Computed values

| Crystal | Symmetry | Theory | Result |
|---|---|---|---|
| SrGeTeO6 | P312, trigonal | r2SCAN+rVV10 | mass per unit volume 5.30 g cm⁻³; cohesion energy 4.87 eV per atom |
| ZnFe2 | P-3m1, trigonal | DFT (r2SCAN) | mass per unit volume 8.12 g cm⁻³; E_hull (compound itself excluded from the hull) 46 meV per atom; cohesion energy 3.57 eV per atom; N(EF) 0.53 per eV per atom |
| Pt3Sb | I4/mmm, tetragonal | DFT (r2SCAN) | mass per unit volume 17.35 g cm⁻³; E_hull (compound itself excluded from the hull) 158 meV per atom; cohesion energy 4.98 eV per atom; N(EF) 0.55 per eV per atom |
| V2CrCsO7 | P2/c, monoclinic | r2SCAN+rVV10 | mass per unit volume 4.63 g cm⁻³; E_hull (compound itself excluded from the hull) -3 meV per atom; cohesion energy 5.69 eV per atom |
| Li12Fe4NbO3(HPO4)3(PO4)4(OH) | P1 | r2SCAN+U | mass per unit volume 3.21 g cm⁻³; E_hull (compound itself excluded from the hull) 61 meV per atom |
| ZrPrO2N | P21/c, monoclinic | DFT (r2SCAN) | mass per unit volume 6.63 g cm⁻³; E_hull (compound itself excluded from the hull) 27 meV per atom |
| AlPb7Li8K8F48 | C2, monoclinic | PBE0 | mass per unit volume 3.85 g cm⁻³; E_hull (compound itself excluded from the hull) 15 meV per atom |
| CdHg2Te2S | Cmc21, orthorhombic | r2SCAN+rVV10 | mass per unit volume 7.09 g cm⁻³; E_hull (compound itself excluded from the hull) 57 meV per atom; cohesion energy 2.11 eV per atom |